{"formula": "Fe3AlO6", "sg": "R32", "xc": "r²SCAN+U", "density [g/cm^3]": 4.95, "energy relative to competing phases [meV atom⁻¹]": 26}
{"formula": "lithium fluoride", "sg": "P6_3/mmc", "case": "partner: Li(001)", "xc": "DFT-PBEsol", "work of adhesion to Li(001) (PBEsol) [J/m^2]": 0.60, "wetting ratio with the lithium (001) surface calculated using the PBEsol functional": 0.62, "specific interfacial energy with the (001) face of lithium using the PBEsol functional [J/m^2]": 0.56}
{"formula": "SrZn(CO3)2", "sg": "P-4n2", "xc": "DFT (LDA)", "volume [Å³ per atom]": 12.7}
{"formula": "FeF3", "sg": "R32", "xc": "r²SCAN+U", "calculated band gap Eg [eV]": 3.92}
{"formula": "Pr2CBr", "sg": "P6_3/mmc", "xc": "DFT-r2SCAN", "volume [Å³ per atom]": 24.0}
{"formula": "HfCoNi", "sg": "I4mm", "xc": "DFT-r2SCAN", "remark": "the magnetic order is undecided", "largest local moment [Bohr magnetons]": 1.55, "net magnetization [T]": 0.31, "spin polarization ratio at the Fermi energy (absolute value) [%]": 7, "energy advantage of parallel spin alignment over the best alternative arrangement [meV per magnetic atom]": 0.0}
{"formula": "FeCrO3", "sg": "R-3", "xc": "r²SCAN+U", "volume [Å³ per atom]": 9.9}
{"formula": "YZnPO", "sg": "R-3m", "xc": "DFT-r2SCAN", "formation energy per atom [eV per atom]": -2.09}
{"formula": "Mn2BeAl", "sg": "Fm-3m", "xc": "DFT-r2SCAN", "density [g/cm^3]": 5.29, "cohesive energy Ec [eV per atom]": 3.58}
{"formula": "Cr4O", "sg": "C222", "xc": "DFT-r2SCAN", "volume [Å³ per atom]": 12.3}
{"formula": "tetragonal strontium hafnate", "sg": "I4/mcm", "xc": "DFT-r2SCAN", "high-frequency dielectric constant ε∞ (r2SCAN)": 4.09}
{"formula": "potassium dithioferrate", "sg": "C2/c", "xc": "DFT-r2SCAN", "density [g/cm^3]": 2.64, "energy relative to competing phases [meV atom⁻¹]": -62, "cohesive energy Ec [eV per atom]": 3.90, "experiment": "density = 2.563 g/cm³"}